Computed values

At the DFT (r2SCAN) level, antifluorite lithium selenide shows a density of 2.88 g/cm3, a decomposition energy ΔEd (compound minus competing phases) of -338 meV per atom and a cohesive energy of 3.32 eV/atom. Experimentally, it has a density of 2.91 g/cm³ and a cohesive energy of 3.34 eV per atom (heats of formation).
According to r²SCAN+U, F5K2NaOV (I4mm, No. 107) has a density of 3.11 g/cm3 and a decomposition energy ΔEd (compound minus competing phases) of -32 meV per atom.
At the DFT (r2SCAN) level, MgZrO3 (R-3) shows a density of 4.70 g/cm3, a decomposition energy ΔEd (compound minus competing phases) of 73 meV per atom and a cohesive energy of 6.54 eV/atom.
At the DFT (r2SCAN) level, Co4MnSi2V (R-3m, No. 166) shows a density of 7.46 g/cm3, a decomposition energy ΔEd (compound minus competing phases) of 8 meV per atom, a cohesive energy of 5.01 eV/atom and a DOS at EF of 0.43 per eV per atom.
According to r²SCAN+rVV10, Ge2HfO6 (P-31m, No. 162) has a density of 7.54 g/cm3, a decomposition energy ΔEd (compound minus competing phases) of 33 meV per atom and a cohesive energy of 6.07 eV/atom.
According to DFT-PBEsol, LuSnSbO6 (P312) has a density of 7.42 g/cm3 and a decomposition energy ΔEd (compound minus competing phases) of 29 meV per atom.
According to DFT (r2SCAN), GeTc2 (I4/mmm, No. 139) has a density of 10.68 g/cm3, a decomposition energy ΔEd (compound minus competing phases) of 10 meV per atom, a cohesive energy of 5.58 eV/atom and a DOS at EF of 0.50 per eV per atom.
At the rev-vdW-DF2 level, I2Te2Th (C2/m, No. 12) shows a density of 6.23 g/cm3 and a decomposition energy ΔEd (compound minus competing phases) of 1 meV per atom.